First-principles data

According to r2SCAN on HSE06 geometries, Co on Zr's site in monoclinic ZrO2 (P21/c) (charge 0, spin 5/2, about C1 symmetry, nucleus: Co with 6 O at 1.84 to 2.15 Å, part of the defect and with the most spin) (remark: not checked against measurements) has an e²Qq/h (⁵⁹Co) of 115 MHz.